First-principles data

| crystal | case | method | remark | ΔE_seg of the lowest-energy segregation site vs. the most stable bulk Mo site (negative = favourable) [eV] |
|---|---|---|---|---|
| Cl at the Σ11 (113)[1-10] symmetric tilt grain boundary in bcc Mo | 1.01 solute atoms per nm² | RPBE | the same calculation in r2SCAN missed its lab check | -2.20 |